Calculated properties

OFR2 predicts that ZnRuSrH$_{6}$ (space group R3m) has a formation enthalpy of -0.31 eV/atom.